Computed values

LiCo3Fe3Ge4 in R3m, +1% biaxial strain in the (11-20) plane, other dimensions held; GGA-PBE; mean distance to the nearest neighbour 2.435 Å; shortest distance from Ge to its first shell of neighbours 2.405 Å; longest distance from Ge to its first shell of neighbours 2.586 Å
ordered MoS₀.₂₅Te₁.₇₅ in Pm, sheared by +1.2% between the [100] and [001] axes; rev-vdW-DF2; mean distance to the nearest neighbour 2.651 Å; shortest distance from Te to its first shell of neighbours 2.719 Å; longest distance from Te to its first shell of neighbours 2.757 Å
InGa₂P₃ in I4̄m2, sheared by +4.5% between the [100] and [001] axes; GGA-PBEsol; mean distance to the nearest neighbour 2.379 Å; shortest distance from Ga to its first shell of neighbours 2.348 Å; longest distance from Ga to its first shell of neighbours 2.397 Å
ordered Sn₀.₂₅Si₀.₇₅ in P4̄m2, at the lattice parameters of GeSi₃; GGA-PBE; mean distance to the nearest neighbour 2.355 Å; mean distance from the Sn site to its 4 nearest neighbours 2.486 Å
SrSnSe₂Te, two-dimensional (2D) nanosheet; rev-vdW-DF2; mean distance to the nearest neighbour 2.910 Å; height between the outermost atoms 7.449 Å; lattice constant a 4.203 Å; mean distance from the Sr site to its 3 nearest neighbours 2.914 Å
Cu₃GeO₄ in Cm, at the lattice parameters of Sn₃GeO₄; rVV10; mean distance to the nearest neighbour 1.901 Å; mean distance from the Cu site to its 4 nearest neighbours 2.114 Å
ScGa2In3N6 in C2/m, +3% uniaxial strain along [001], other dimensions held; r²SCAN; mean distance to the nearest neighbour 2.216 Å; shortest distance from Ga to its first shell of neighbours 2.179 Å; longest distance from Ga to its first shell of neighbours 2.212 Å
Ge₃C in P4̄m2, uniaxially strained by +2% along [100], zero transverse strain; GGA-PBE; mean distance to the nearest neighbour 2.204 Å; shortest distance from C to its first shell of neighbours 2.128 Å; longest distance from C to its first shell of neighbours 2.150 Å